Crystal  System  Theory  Remark  Result
bare Ru(0001)  reaction Ru(EtCp)(dmpd) → C14H19Ru* + H* (by C-H scission; Ru(EtCp)(dmpd) = (2,4-dimethylpentadienyl)(ethylcyclopentadienyl)ruthenium) at a full inhibitor layer of aniline (bound by aniline → C6H6N* + ½ H2; 1.9 per nm²), less one molecule per cell,, 1.57 nm² cell  rev-vdW-DF2//r2SCAN+rVV10  not checked against measurements  transition-state level, with the zero of energy at the separated reactants -0.89 eV; activation barrier from the adsorbed state 0.17 eV; shift of the transition-state energy by the inhibitor, inhibited less uninhibited surface, each at its best site 0.27 eV; ΔE_r for forming the adsorbed products from the non-interacting reactants -1.71 eV
amorphous SiO₂ with 4.1 OH/nm²  reaction O-H* + WF6 → O-WF5* + HF at a full inhibitor layer of acetic acid (bound by AcOH + OH* → C2H3O2* + H2O; 3.4 per nm²), 1.45 nm² surface unit cell  rev-vdW-DF2//r2SCAN+rVV10  not checked against measurements; one patch of a glass that a learned potential made; the slab has a lower form  transition-state level, with the zero of energy at the separated reactants 1.64 eV; activation barrier from the adsorbed state 1.96 eV; shift of the transition-state energy by the inhibitor, inhibited less uninhibited surface, each at its best site 1.44 eV; ΔE_r for forming the adsorbed products from the non-interacting reactants 0.79 eV; E(separated products) − E(separated reactants) 0.98 eV
NH₂/NH-terminated amorphous Si₃N₄ (4.3 NH₂/nm², 4.3 NH/nm²)  reaction N-H* + Hf(NMe2)4 → N-Hf(NMe2)3* + HNMe2 (Hf(NMe2)4 = tetrakis(dimethylamido)hafnium) at a full inhibitor layer of butanal (bound by butanal → C4H8O*; 0.9 per nm²), 1.16 nm² surface unit cell  r2SCAN+rVV10  not checked against measurements; its edge-sharing tetrahedra may be unusually reactive; one patch of a glass that a learned potential made; the slab has a lower form  transition-state level, with the zero of energy at the separated reactants -0.93 eV; activation barrier from the adsorbed state 0.27 eV; shift of the transition-state energy by the inhibitor, inhibited less uninhibited surface, each at its best site -0.02 eV; ΔE_r for forming the adsorbed products from the non-interacting reactants -1.01 eV; E(separated products) − E(separated reactants) -1.00 eV
amorphous HfO₂ with 6.7 OH/nm²  reaction O-H* + Hf(OtBu)4 → O-Hf(OtBu)3* + tBuOH (Hf(OtBu)4 = tetrakis(tert-butoxo)hafnium) at a full inhibitor layer of acetylacetone (enol) (bound by Hacac + OH* → C5H7O2* + H2O; 3.3 per nm²), 1.19 nm² surface unit cell  ωB97M-V//r2SCAN+rVV10  not checked against measurements; from a constrained structure, not a true saddle; one patch of a glass that a learned potential made  transition-state level, with the zero of energy at the separated reactants 3.05 eV; shift of the transition-state energy by the inhibitor, inhibited less uninhibited surface, each at its best site 5.18 eV
pristine W(110)  reaction Hf(NMe2)4 → Hf(NMe2)3* + NMe2* (Hf(NMe2)4 = tetrakis(dimethylamido)hafnium) at a full inhibitor layer of benzenethiol (bound by PhSH → C6H5* + S* + ½ H2; 2.0 per nm²), 1.48 nm² surface unit cell  optB88-vdW//r2SCAN+rVV10  not checked against measurements; the inhibitors move aside, over an unknown barrier  transition-state level, with the zero of energy at the separated reactants 0.36 eV; activation barrier from the adsorbed state 1.48 eV; shift of the transition-state energy by the inhibitor, inhibited less uninhibited surface, each at its best site 3.32 eV; ΔE_r for forming the adsorbed products from the non-interacting reactants -0.78 eV
amorphous Al₂O₃ with 7.2 OH/nm²  reaction C6H13S* + H2 → HexSH + H* at a full inhibitor layer of hexanethiol (bound by HexSH + OH* → C6H13S* + H2O; 4.5 per nm²), 1.11 nm² surface unit cell  optB88-vdW//r2SCAN+rVV10  r2SCAN+rVV10 missed its lab check on layers' densities and losses; one patch of a glass that a learned potential made; the slab has a lower form  transition-state level, with the zero of energy at the separated reactants 1.78 eV; E(separated products) − E(separated reactants) 1.58 eV
pristine Cu(111)  reaction RuO4 → RuO3* + O* at a full inhibitor layer of CF3COOH (bound by CF3COOH → C2O2F3* + ½ H2; 6.1 per nm²), less one molecule per cell,, 1.48 nm² surface unit cell  rev-vdW-DF2//r2SCAN+rVV10  not checked against measurements; its electronic state is in doubt; the inhibitors move aside, over an unknown barrier  transition-state level, with the zero of energy at the separated reactants -1.42 eV; activation barrier from the adsorbed state 0.98 eV; shift of the transition-state energy by the inhibitor, inhibited less uninhibited surface, each at its best site 0.38 eV
TiN(111), with a full layer of O in the places of the next N, and H on one O in three  reaction O-H* + RuO4 → O* and (RuO4·H)*, 0.93 nm² cell  rev-vdW-DF2//r2SCAN+rVV10  r2SCAN+rVV10 missed its lab check on barriers  transition-state level, with the zero of energy at the separated reactants -2.67 eV